First-principles data

We ran r2SCAN on ZrCoBN (space group P4/nmm) and found that its magnetic moment per atom is 0.0 μB/atom. When LiCd3 (space group I4/mmm) is calculated with PBEsol, the magnetic moment per atom is 0.0 μB/atom. We ran rev-vdW-DF2 on TlIrI6 (space group R-3m, #166) and found that its magnetic moment per atom is 0.0 μB/atom. When Al4ZrN5 (space group R3m, #160) is calculated with r2SCAN, the magnetic moment per atom is 0.0 μB/atom. We ran r2SCAN on Na3ZrSbO6 (space group R-3c, #167) and found that its magnetic moment per atom is 0.0 μB/atom. When CdClF (space group R-3m) is calculated with rev-vdW-DF2, the magnetic moment per atom is 0.0 μB/atom. When BaAu2Si2 (space group I4/mmm) is calculated with PBEsol, the magnetic moment per atom is 0.0 μB/atom. When RbGaAl2Te5 (space group Cm) is calculated with r2SCAN+rVV10, the magnetic moment per atom is 0.0 μB/atom. We ran r2SCAN+rVV10 on NaNbO2 (space group P-6m2, #187) and found that its magnetic moment per atom is 0.0 μB/atom. When SbAsO3 (space group Pca21) is calculated with r2SCAN+rVV10, the magnetic moment per atom is 0.0 μB/atom. We ran r2SCAN+rVV10 on CsCuMgTe2 (space group I-4m2, #119) and found that its magnetic moment per atom is 0.0 μB/atom. We ran r2SCAN+rVV10 on PbBiAs (space group P-3m1, #164) and found that its magnetic moment per atom is 0.0 μB/atom. We ran r2SCAN on NASICON-type Na4Zr2Ge3O12 and found that its magnetic moment per atom is 0.0 μB/atom. We ran r2SCAN on KNaAl2Si2O8 (space group P1, #1) and found that its magnetic moment per atom is 0.0 μB/atom. When ZrNbSb (space group P4/nmm, #129) is calculated with PBE, the magnetic moment per atom is 0.0 μB/atom. We ran r2SCAN+rVV10 on In2ZrBr3Cl3 (space group R3, #146) and found that its magnetic moment per atom is 0.0 μB/atom.